Within PET-OMat-S (machine-learned potential), ordered AgCdGaTe0.5Se2.5 (#1) is found to have a volume of 28 Å³/atom.
Sc-site Mn (Mn_Sc) in Sc6MoO12 (#148) (1 of 18 replaced) was studied in DFT (PBEsol), where its substitution energy equals 5.2 eV.
Within hybrid DFT (HSE06), In-site Sn (Sn_In) (next to 1 In and 3 S) in ordered In0.75Ga0.25Te0.25S0.75 (#6) (8.33% Sn doping) is found to have a computed widest gap near the Fermi level of 1.387 eV and a computed gap between filled and empty levels of 0.000 eV.
TiCu2Ge (#123) was studied in LDA (VWN), where its density of states within about 0.4 eV of the Fermi level equals 0.591 states/eV per atom.
A neutral Nb vacancy (site 4 of 6) in Nb14WRh (Cmmm) (32-atom cell) was studied in r2SCAN+SOC, where its density of states within about 0.4 eV of the Fermi level equals 1.096 states/eV per atom.
The (1 0 0) face of LiSbS (#11) (8.8 Å thick film) was studied in hybrid DFT (HSE06), where its electron affinity equals 3.8 eV.
The (0 0 1) face of ScPtGe (#62) (14.8 Å thick film) was studied in hybrid DFT (HSE06), where its computed band gap equals 0.0 eV.
Within DFT (r2SCAN), ordered Co3Al2.5Ga1.5 (#6) is found to have a density of states within about 0.4 eV of the Fermi level of 0.667 states/eV per atom.
A neutral vacant Pu site (Va_Pu) in plutonium triiodide (PuI3) (#63) (24-atom cell, Pu-rich growth conditions) was studied in rVV10 (remark: doubtful), where its formation energy equals 5.3 eV.
Within hybrid DFT (HSE06), YNi2SiP (#107) is found to have a computed band gap of 0.0 eV.
Within optB88-vdW, Si-site Al (Al_Si) in TiNb2Si2 (#127) (1 of 12 replaced) (remark: doubtful: it includes the strain energy of another functional's geometry) is found to have a substitution energy of 0.7 eV.
Within hybrid DFT (HSE06), Sr2P (R-3m) (remark: doubtful: it includes the strain energy of another functional's geometry) is found to have a formation energy of -0.9 eV/atom.
Within hybrid DFT (HSE06), FeSi4As4 (#1) is found to have a computed band gap of 1.7 eV.
ordered In0.6Ga0.4P (#44) was studied in DFT (PBEsol), where its volume equals 23 Å³/atom.
Within DFT (r2SCAN), a neutral vacant S site (Va_S) (site 2 of 3) in Ti4PdS8 (#12) (26-atom supercell, elemental reference states) is found to have a formation energy of 2.7 eV.
Within DFT (r2SCAN), a (10-11)-oriented film of CoPt4 (≈7-Å-thick layer, film plane {733} in the underlying cubic frame) is found to have a net magnetic moment of 0.6 μB/atom.